Compound	Case	Functional	Remark	ΔE_B(O 1s, initial state) with respect to the pristine-film O average [eV]	O 1s binding energy shift without final-state effects, relative to the same atom in the absence of the defect [eV]
amorphous InGaZnO_x (In/Ga/Zn molar ratio 1/3/6)	O atom (of a hydroxyl; neighbours Zn at 1.95 Å (which has 4 O), Zn at 2.02 Å (4 O), Zn at 2.30 Å (5 O); H at 0.974 Å; 0.97 Å from the defect) at interstitial H (charge -1; as a hydroxyl; nearest metals Zn at 2.6 Å, Zn at 2.6 Å, Zn at 2.6 Å, Ga at 2.7 Å and Zn at 2.7 Å)	DFT-r2SCAN	not checked against measurements; a learned potential made the glass; metals trap two of the electrons, and in HSE06 such forms are almost never as stable as charge +1; includes a lasting rearrangement of the glass; without the cell's charged background, about 0.2 eV higher per unit of positive charge; with the core hole its sign may differ	0.34	0.68